DFT results

Cd$_{2}$HgS$_{2}$Se (P3m1, No. 156), (11-20)-oriented surface, d$_{slab}$ = 6.3 Å; PBE+D4; surface energy 0.47 J/m²
CdZn2Se3 (P63mc), (10-10) surface, 3.5 Å film; r2SCAN meta-GGA; surface energy 0.29 J/m²
rock-salt BaO, (1 1 0)-oriented surface, d$_{slab}$ = 11.7 Å; r2SCAN+D3(BJ) (remark: doubtful: it includes the strain energy of another functional's geometry); surface energy 0.94 J/m²
rock-salt BrNa (Fm-3m, No. 225), (0 0 1)-oriented surface, d$_{slab}$ = 12.1 Å; PET-OMat-S (machine-learned potential); surface energy 0.11 J/m²; vs experiment: surface energy 0.178 J/m² ((001) face, extrapolated to 0 K, cleavage or contact angle)
rhombohedral GeTe, (11-20)-oriented surface, d$_{slab}$ = 16.9 Å; PET-MAD-S 1.6 (machine-learned potential); surface energy 0.34 J/m²
NiRu (P4/mmm), (110) surface, 7.2 Å film; r2SCAN+rVV10 (remark: doubtful: it includes the strain energy of another functional's geometry); surface energy 3.15 J/m²
NiFe (R-3m), (11-20) surface, 5.0 Å film; PET-OMat-S (machine-learned potential); surface energy 2.33 J/m²
ZnSiO3 (C2/m), (100) surface, 11.8 Å film; PBEsol+D3(BJ) (remark: doubtful: it includes the strain energy of another functional's geometry); surface energy 2.14 J/m²
NiO (Fm-3m), (001) surface, 6.3 Å film; RPBE (remark: not the ground state; doubtful: it includes the strain energy of another functional's geometry); surface energy 0.59 J/m²
C$_{5}$Hf$_{2}$NbTi$_{2}$ (Imm2, No. 44), (0 1 0)-oriented surface, d$_{slab}$ = 4.5 Å; DFT (PBEsol); surface energy 2.01 J/m²
N$_{2}$NbTi (I4$_{1}$/amd, No. 141), (0 0 1)-oriented surface, d$_{slab}$ = 10.7 Å; r2SCAN meta-GGA; surface energy 1.35 J/m²
AlCoCuW (P4mm, No. 99), (1 1 0)-oriented surface, d$_{slab}$ = 7.9 Å; r2SCAN+rVV10 (remark: doubtful: it includes the strain energy of another functional's geometry); surface energy 2.44 J/m²
D022-Ga$_{3}$Ti, (1 0 0)-oriented surface, d$_{slab}$ = 5.7 Å; PET-OMat-S (machine-learned potential); surface energy 1.34 J/m²
NaI (Fm-3m), (110) surface, 11.3 Å film; r2SCAN meta-GGA (remark: doubtful: it includes the strain energy of another functional's geometry); surface energy 0.24 J/m²
CoFe$_{3}$NiPd (Amm2, No. 38), (0 1 0)-oriented surface, d$_{slab}$ = 5.5 Å; DFT (PBEsol); surface energy 2.54 J/m²
C$_{3}$MoSi$_{2}$ (Imm2, No. 44), (0 1 0)-oriented surface, d$_{slab}$ = 14.4 Å; DFT (PBE) (remark: doubtful: it includes the strain energy of another functional's geometry); surface energy 1.57 J/m²
AlV (P4/mmm, No. 123), (1 1 0)-oriented surface, d$_{slab}$ = 11.3 Å; DFT (PBEsol) (remark: doubtful: it includes the strain energy of another functional's geometry); surface energy 2.01 J/m²
InI (Cmcm), (001) surface, 11.7 Å film; PET-OMAD-S (machine-learned potential); surface energy 0.19 J/m²
rock-salt CNb, (0 0 1)-oriented surface, d$_{slab}$ = 13.4 Å; MEAM (force field); surface energy 2.46 J/m²; vs experiment: CNb (Fm-3m): mean surface energy 2.35 J/m²
O$_{5}$Ta$_{2}$ (Pmmn, No. 59), (0 1 0)-oriented surface, d$_{slab}$ = 13.0 Å; MACE-MPA-0 (machine-learned potential); surface energy 0.69 J/m²
InGa4Sb5 (R3m), (11-20) surface, 8.8 Å film; PET-OMat-S (machine-learned potential); surface energy 0.40 J/m²
Fe$_{4}$Ni (C2/m, No. 12), (1 0 0)-oriented surface, d$_{slab}$ = 5.7 Å; AM05 (remark: doubtful: it includes the strain energy of another functional's geometry); surface energy 3.51 J/m²
CdHgSTe (R3m, No. 160), (11-20)-oriented surface, d$_{slab}$ = 8.7 Å; MACE-MPA-0 (machine-learned potential); surface energy 0.09 J/m²
SSn$_{3}$Te$_{2}$ (P-3m1, No. 164), (10-10)-oriented surface, d$_{slab}$ = 11.2 Å; MACE-MPA-0 (machine-learned potential); surface energy 0.23 J/m²
marcasite-type NaO$_{2}$, (0 1 0)-oriented surface, d$_{slab}$ = 13.9 Å; DFT (PBEsol); surface energy 0.37 J/m²
Mg$_{2}$O$_{3}$Zn (P-3m1, No. 164), (11-20)-oriented surface, d$_{slab}$ = 7.5 Å; rigid-ion Morse (force field); surface energy 1.99 J/m²
orthorhombic GeNi, (1 0 0)-oriented surface, d$_{slab}$ = 10.8 Å; DFT (PBE); surface energy 1.70 J/m²
β-RuP4 (P-1), (001) surface, 11.7 Å film; PET-MAD-S 1.6 (machine-learned potential); surface energy 1.48 J/m²
AgInSe2 (P4/nmm), (100) surface, 3.9 Å film; PET-OMat-S (machine-learned potential); surface energy 0.00 J/m²
Mg$_{2}$Pb (Fm-3m, No. 225), (1 1 1)-oriented surface, d$_{slab}$ = 15.9 Å; MACE-MPA-0 (machine-learned potential); surface energy 0.42 J/m²
ordered TiGe$_{0.5}$Si$_{1.5}$ (C2, No. 5), (1 0 0)-oriented surface, d$_{slab}$ = 4.2 Å; DFT (PBE); surface energy 1.45 J/m²
C40 CrSi$_{2}$, (0001)-oriented surface, d$_{slab}$ = 10.6 Å; SevenNet-0 (machine-learned potential); surface energy 1.52 J/m²